First-principles data

Within transition-state theory on rev-vdW-DF2//r²SCAN+rVV10 (no better than guessing on published processes), the initial uptake of tricarbonyl(trimethylenemethane)ruthenium after the inhibitor pyridine (100 Pa; a layer with a one-molecule gap in each cell wherever it stays) on bare TiN(100) surface relative to an amorphous Si<sub>3</sub>N<sub>4</sub> surface with NH<sub>2</sub> and NH densities of 4.3 and 4.3 nm⁻² (at 10 Pa precursor) (remark: this method missed its lab check on sticking probabilities; first steps on ideal surfaces, not a film's selectivity; one patch of a glass that a learned potential made; the limits are for a further step that takes 1 s or no time; the slab has a lower form; this approach missed its lab check on selectivity; uptake on TiN(100) may be too low) is found to have a lower bound on log₁₀(r_TiN(100)/r_Si<sub>3</sub>N<sub>4</sub>) at 150 °C of -15.2, a lower bound on log₁₀(r_TiN(100)/r_Si<sub>3</sub>N<sub>4</sub>) at 250 °C of -13.4, a lower bound on log₁₀(r_TiN(100)/r_Si<sub>3</sub>N<sub>4</sub>) at 350 °C of -13.2, a log10(r_TiN(100)/r_Si<sub>3</sub>N<sub>4</sub>) upper bound (150 °C) of -10.0, a log10(r_TiN(100)/r_Si<sub>3</sub>N<sub>4</sub>) upper bound (250 °C) of -7.8 and a log10(r_TiN(100)/r_Si<sub>3</sub>N<sub>4</sub>) upper bound (350 °C) of -6.3.